First-principles data

| Compound | Space group | Method | Result | observed |
|---|---|---|---|---|
| LiCd4F10 | C2/m, monoclinic | r2SCAN shifted to the HSE06 gap | zero-frequency electronic refractive index 1.62; ion-clamped dielectric constant 2.61; index of refraction n for 589 nm light 1.65; birefringence Δn at long wavelengths 0.186; 589 nm birefringence 0.241; Abbe value 20 | - |
| Ba(SH)I | P63mc | r2SCAN+rVV10 shifted to the HSE06 gap | zero-frequency electronic refractive index 1.85; ion-clamped dielectric constant 3.43; index of refraction n for 589 nm light 1.90; birefringence Δn at long wavelengths 0.020; 589 nm birefringence 0.026; Abbe value 26 | - |
| C28H28Br2N4O10Zn | P-1, triclinic | r2SCAN+rVV10 shifted to the HSE06 gap | zero-frequency electronic refractive index 1.77; ion-clamped dielectric constant 3.13; index of refraction n for 589 nm light 1.82; birefringence Δn at long wavelengths 0.235; 589 nm birefringence 0.266; Abbe value 22 | - |
| Na3H2At | I4/mmm, tetragonal | r2SCAN shifted to the HSE06 gap | zero-frequency electronic refractive index 1.86; ion-clamped dielectric constant 3.46; index of refraction n for 589 nm light 1.93; birefringence Δn at long wavelengths 0.006; 589 nm birefringence 0.011; Abbe value 18 | - |
| RbGdBeF6 | P21/m | r2SCAN shifted to the HSE06 gap | zero-frequency electronic refractive index 1.44; ion-clamped dielectric constant 2.08; index of refraction n for 589 nm light 1.45; birefringence Δn at long wavelengths 0.011; 589 nm birefringence 0.011; Abbe value 130 | - |
| Rb2BaPu2O7 | I4/mmm, tetragonal | r2SCAN shifted to the HSE06 gap | zero-frequency electronic refractive index 2.03; ion-clamped dielectric constant 4.10; index of refraction n for 589 nm light 2.10; birefringence Δn at long wavelengths 0.067; 589 nm birefringence 0.074; optical absorption edge at 1 μm⁻¹ (direct transitions only) 2.93 eV | - |
| C10H15Br2Cl3O | P21, monoclinic | r2SCAN+rVV10 shifted to the HSE06 gap | zero-frequency electronic refractive index 1.70; ion-clamped dielectric constant 2.88; index of refraction n for 589 nm light 1.72; birefringence Δn at long wavelengths 0.114; 589 nm birefringence 0.128; Abbe value 41 | - |
| Na2MnCl6 | R-3, rhombohedral | r2SCAN+U+rVV10 shifted to the HSE06 gap | zero-frequency electronic refractive index 2.06; ion-clamped dielectric constant 4.26; index of refraction n for 589 nm light 2.44; birefringence Δn at long wavelengths 0.019; 589 nm birefringence 0.088; optical absorption edge at 1 μm⁻¹ (direct transitions only) 2.28 eV | - |
| Cs2TiTe2Se | P-1, triclinic | r2SCAN+rVV10 shifted to the HSE06 gap | zero-frequency electronic refractive index 2.23; ion-clamped dielectric constant 4.97; index of refraction n for 589 nm light 2.51; birefringence Δn at long wavelengths 0.327; 589 nm birefringence 0.632; optical absorption edge at 1 μm⁻¹ (direct transitions only) 1.74 eV | - |
| lead titanate | R-3c, rhombohedral | r2SCAN shifted to the HSE06 gap | zero-frequency electronic refractive index 2.61; ion-clamped dielectric constant 6.82; index of refraction n for 589 nm light 2.76; birefringence Δn at long wavelengths 0.006; 589 nm birefringence 0.008; optical absorption edge at 1 μm⁻¹ (direct transitions only) 3.31 eV | PbTiO3 (P4mm): electronic permittivity 6.25; PbTiO3 (tetragonal, P4mm): refractive index 2.75 (at 589 nm) |
| orthorhombic Nd2TiO5 | - | r2SCAN shifted to the HSE06 gap | zero-frequency electronic refractive index 1.99; ion-clamped dielectric constant 3.95; index of refraction n for 589 nm light 2.03; birefringence Δn at long wavelengths 0.017; 589 nm birefringence 0.017; Abbe value 36 | - |
| SrPd2P3 | P21/c, monoclinic | r2SCAN shifted to the HSE06 gap | zero-frequency electronic refractive index 4.12; ion-clamped dielectric constant 17.0; index of refraction n for 589 nm light 3.68; birefringence Δn at long wavelengths 0.740; 589 nm birefringence 1.004; optical absorption edge at 1 μm⁻¹ (direct transitions only) 0.73 eV | - |
| SrAt2·2H2O | C2/c, monoclinic | r2SCAN shifted to the HSE06 gap | zero-frequency electronic refractive index 2.03; ion-clamped dielectric constant 4.13; index of refraction n for 589 nm light 2.11; birefringence Δn at long wavelengths 0.029; 589 nm birefringence 0.031; Abbe value 17 | - |
| NaAc2US6 | R3, rhombohedral | r2SCAN+rVV10 shifted to the HSE06 gap | zero-frequency electronic refractive index 2.28; ion-clamped dielectric constant 5.22; index of refraction n for 589 nm light 2.39; birefringence Δn at long wavelengths 0.039; 589 nm birefringence 0.041; Abbe value 16 | - |
| monoclinic BaCO3 | P21/m | r2SCAN shifted to the HSE06 gap | zero-frequency electronic refractive index 1.64; ion-clamped dielectric constant 2.67; index of refraction n for 589 nm light 1.65; birefringence Δn at long wavelengths 0.158; 589 nm birefringence 0.166; Abbe value 63 | BaCO3 (witherite, Pnma): refractive index 1.6 (powder, pigment, direction-averaged), size of the birefringence 0.148 (at 589 nm, gamma minus alpha) |
| CaInNbO5 | C2/c | r2SCAN shifted to the HSE06 gap | zero-frequency electronic refractive index 1.96; ion-clamped dielectric constant 3.86; index of refraction n for 589 nm light 2.02; birefringence Δn at long wavelengths 0.037; 589 nm birefringence 0.043; Abbe value 25 | - |